Computed values

Compound	Space group	Functional	Result
Zr₂RuAl₃	P6₃/mmc	DFT-r2SCAN	absolute value of the nuclear quadrupole coupling constant of ruthenium 46.6 MHz; highest NQR transition frequency for Ru 14.0 MHz; EFG tensor eigenvalue Vzz for Al -1.93 ×10²¹ V/m²; quadrupole asymmetry parameter for aluminum 0.16; absolute value of the nuclear quadrupole coupling constant of aluminum 6.83 MHz; highest NQR transition frequency for Al 2.04 MHz
Ba₂Ir₂In₃	C2/m	DFT-r2SCAN	volume 26.3 Å3/atom
In₂SiSeS₂	C2/m	r2SCAN+rVV10	5s-projected electron count per In site in the occupied bands 1.8; In 5s-band center vs. VBM (occupied states) -3.37 eV; 5p-projected electron count per In site in the occupied bands 1.0; 3p-projected electron count per Si site in the occupied bands 2.2; 4p-projected electron count per Se site in the occupied bands 4.5; Se 4p-band center vs. VBM (occupied states) -3.15 eV
Cs₃CeNd₂S₆	C2/m	r2SCAN+rVV10	density of states effective mass for electrons 0.92 m₀; effective density of states at the conduction band edge at 300 K 2.2e+19 cm^-3; separation between the lowest conduction band and the next one of the same spin 0.32 eV; energy of the opposite-spin conduction band minimum above the CBM 0.04 eV; hole density-of-states effective mass 19 m₀; valence band effective density of states Nv at 300 K 2e+21 cm^-3
CsHf₂(AsO₄)₃	R-3c	DFT-r2SCAN	second-order elastic constant C11 122 GPa; second-order elastic constant C12 55.1 GPa; second-order elastic constant C13 89.2 GPa; second-order elastic constant C33 191 GPa; second-order elastic constant C44 74.0 GPa; second-order elastic constant C14 -12.4 GPa
Ca₂Ni₃Ge	P6₃/mmc	DFT-r2SCAN	energy width ΔE of the hyperbolic window 0.00 eV; average interband contribution to Im(ε) in the 800–2500 nm range 36
NpAsTe	P2₁/m	r2SCAN+rVV10	EFG tensor eigenvalue Vzz for As -31.5 ×10²¹ V/m²; quadrupole asymmetry parameter for arsenic 0.13; absolute value of the nuclear quadrupole coupling constant of arsenic 237 MHz; highest NQR transition frequency for As 119 MHz; EFG tensor eigenvalue Vzz for Te 1.99 ×10²¹ V/m²; quadrupole asymmetry parameter for tellurium 0.12
TiAl₁₂	Im-3	DFT-r2SCAN	heat of formation -0.06 eV atom⁻¹
La2Pd3CuSi4	P-4m2	DFT-r2SCAN	plasma frequency 4.79 eV; rms electron group velocity at EF 6.36 ×10⁵ m/s; ρ0λ product 14.0 ×10⁻¹⁶ Ω m²; smallest principal plasma frequency 3.65 eV; maximum plasma energy ħω_p 5.26 eV; resistivity–mean free path product along the best axis 11.7 ×10⁻¹⁶ Ω m²
Zr₄SnN₃	P6₃/mmc	DFT-r2SCAN	absorption cross section per unit volume of a small sphere in water from 400 to 700 nm 20 μm²/μm³; absorption cross section per unit volume of a small sphere in water from 700 to 1350 nm 4.0 μm²/μm³
Mg₂Pd₃	C2/m	DFT-r2SCAN	interband ε2 at 0.5 eV 62; interband ε2 at 0.75 eV 28; interband ε2 at 1 eV 30; interband ε2 at 1.25 eV 29; interband ε2 at 1.5 eV 25; interband ε2 at 2 eV 17
TiVB₃	Cmcm	DFT-r2SCAN	3d-projected electron count per Ti site in the occupied bands 2.9; titanium 3d band centre (filled states only, Fermi level at zero) -3.29 eV; 3d-projected electron count per V site in the occupied bands 3.9; vanadium 3d band centre (filled states only, Fermi level at zero) -2.49 eV; 2p-projected electron count per B site in the occupied bands 2.6; boron 2p band centre (filled states only, Fermi level at zero) -4.98 eV
Zr₃TaRu₄	Pmmm	DFT-r2SCAN	plasma frequency 4.55 eV; rms electron group velocity at EF 5.31 ×10⁵ m/s; ρ0λ product 14.1 ×10⁻¹⁶ Ω m²; smallest principal plasma frequency 3.96 eV; maximum plasma energy ħω_p 4.89 eV; resistivity–mean free path product along the best axis 12.6 ×10⁻¹⁶ Ω m²
SbSe6IF6	P2/c	DFT-HSE06	calculated smallest valence-to-conduction band separation at the same k-point 2.33 eV; calculated energy gap including spin-orbit interaction 2.26 eV; calculated spin-orbit-corrected direct band-gap energy 2.32 eV
Hf4InSn	Cmmm	DFT-r2SCAN	ε1 at 633 nm -0.07; imaginary part of the dielectric function at 633 nm 28
Hf₄PdAg	P4/mmm	DFT-r2SCAN	Hf 5d partial density of states at the Fermi level per eV per Hf atom 0.60; Pd 4d partial density of states at the Fermi level per eV per Pd atom 0.37; Ag 4d partial density of states at the Fermi level per eV per Ag atom 0.056